[r²SCAN] CuAu-I ordered In0.5Ga0.5As, antisite Ga on the As sublattice (GaAs), alternating In and Ga (001) planes (real alloy largely random), charge state 0 (remark: such values missed their lab check, which had only other elements; one k-point can split like atoms by about 0.3 eV): initial-state Ga 2p core-level binding energy shift relative to the pristine crystal for an atom 0.0 Å from the defect center = -0.62 eV, initial-state Ga 2p core-level binding-energy shift relative to the perfect crystal, averaged over 2 atoms 2.4 Å from the defect center = -0.57 eV, initial-state In 3d core-level binding-energy shift relative to the perfect crystal, averaged over 2 atoms 2.7 Å from the defect center = 0.20 eV, initial-state In 3d core-level binding-energy shift relative to the perfect crystal, averaged over 2 atoms 4.5 Å from the defect center = -0.03 eV
[r²SCAN] monoclinic gallium sesquioxide, Si-N pair (SiGa–NO), defect charge 0, 4-fold O site (O–Ga 1.87–2.07 Å) and 4-fold Ga site (Ga–O 1.84–1.87 Å) (remark: such values missed their lab check, which had only other elements): initial-state Ga 2p core-level binding energy shift relative to the pristine crystal for an atom 2.5 Å from the defect center = -0.29 eV, initial-state Ga 2p core-level binding-energy shift relative to the perfect crystal, averaged over 2 atoms 2.6 Å from the defect center = -0.29 eV, initial-state Ga 2p core-level binding energy shift relative to the pristine crystal for an atom 3.1 Å from the defect center = 0.23 eV
[r²SCAN] α-gallium mononitride, vacancy-O pair (VGa–ON), in the q = -2 charge state (remark: such values missed their lab check, which had only other elements): initial-state Ga 2p core-level binding-energy shift relative to the perfect crystal, averaged over 3 atoms 2.4 Å from the defect center = -0.46 eV, initial-state Ga 2p core-level binding-energy shift relative to the perfect crystal, averaged over 3 atoms 3.3 Å from the defect center = -1.10 eV, initial-state Ga 2p core-level binding-energy shift relative to the perfect crystal, averaged over 2 atoms 3.8 Å from the defect center = -1.10 eV, initial-state Ga 2p core-level binding-energy shift relative to the perfect crystal, averaged over 2 atoms 4.1 Å from the defect center = -1.12 eV
[r²SCAN] zinc-blende GaAs [F-43m], Zn on Ga's site, charge -1 (remark: such values missed their lab check, which had only other elements; one k-point can split like atoms by about 0.3 eV): initial-state Ga 2p core-level binding-energy shift relative to the perfect crystal, averaged over 12 atoms 4.0 Å from the defect center = -0.29 eV
[r²SCAN] monoclinic indium gallium zinc oxide [P2/m], oxygen–gallium divacancy (VO–VGa), row-ordered Ga/Zn, charge state -1, at the O site coordinated by 2 Ga (1.88–2.15 Å) and 2 Zn (1.97 Å) (remark: such values missed their lab check, which had only other elements): initial-state Ga 2p core-level binding energy shift relative to the pristine crystal for an atom 2.7 Å from the defect center = -0.15 eV, initial-state Zn 2p core-level binding-energy shift relative to the perfect crystal, averaged over 2 atoms 2.7 Å from the defect center = 0.81 eV, initial-state Zn 2p core-level binding-energy shift relative to the perfect crystal, averaged over 2 atoms 3.3 Å from the defect center = -0.92 eV, initial-state Ga 2p core-level binding energy shift relative to the pristine crystal for an atom 3.5 Å from the defect center = -0.69 eV, initial-state Zn 2p core-level binding-energy shift relative to the perfect crystal, averaged over 2 atoms 4.1 Å from the defect center = -0.69 eV